Simulation summary

Formula	Functional	Remark	Allen-Feldman thermal conductivity at 300 K [W/(m K)]	Thermal diffusivity at 300 K [mm²/s]
Y₀.₄₉Hf₀.₂₈Ta₀.₂₃O₁.₈₇ glass	r2SCAN+rVV10	a learned potential made the glass; this method failed its lab check; its conductivities tend to be low	0.812	0.336